First-principles data

## Na2PbNiCl6 (space group R3)
r²SCAN+U+rVV10 results
electron mass (in the ab plane): 34 m_e

## CsI2 (space group C2/m)
r²SCAN+rVV10 results
electron mass (along [10−1]): 0.17 m_e
electron mass (at 3° from [101]): 39 m_e
electron mass (along b): 48 m_e

## SrHfWO6 (space group P-31c)
r2SCAN results
electron mass (in the ab plane): 2.2 m_e
electron mass (along c): 2.9 m_e

## V2La5O12 (space group C2, no. 5)
r²SCAN+U results
electron mass (along b): 7.5 m_e
electron mass (along a): 23 m_e

## CoCm2(SO4)2(TeO3)2 (space group P-1, no. 2)
r²SCAN+U results
electron mass (at 2° from a): 10 m_e

## BPSe4 (space group I-4)
r2SCAN results
electron mass (in the ab plane): 1.2 m_e
electron mass (along c): 0.80 m_e

## VScSbO6 (space group C2/c, no. 15)
r²SCAN+U results
electron mass (at 5° from the normal to the bc plane): 1.5 m_e
electron mass (at 5° from c): 8.5 m_e
electron mass (along b): 14 m_e

## CuBiOS (space group C222_1, no. 20)
r2SCAN results
electron mass (along c): 0.23 m_e
electron mass (along a): 0.23 m_e
electron mass (along b): 4.7 m_e

## ordered Hg0.5Zn0.5S (space group Pmc2_1, no. 26)
r2SCAN results
electron mass (along c): 0.12 m_e
electron mass (along a): 0.13 m_e
electron mass (along b): 0.14 m_e

## MoMgLa2O6 (space group P-1, no. 2)
r²SCAN+U results
electron mass (at 2° from c): 1.7 m_e
electron mass (along b): 2.8 m_e

## Gd4Se3S4 (space group C2/m, no. 12)
r²SCAN+rVV10 results
electron mass (along [101]): 0.37 m_e
electron mass (along b): 1.0 m_e
electron mass (along [10−1]): 5.0 m_e

## HgC4N2H4Cl2 (space group C2/m, no. 12)
r²SCAN+rVV10 results
electron mass (at 11° from the normal to the bc plane): 1.2 m_e
electron mass (along b): 1.8 m_e
electron mass (at 11° from c): 3.7 m_e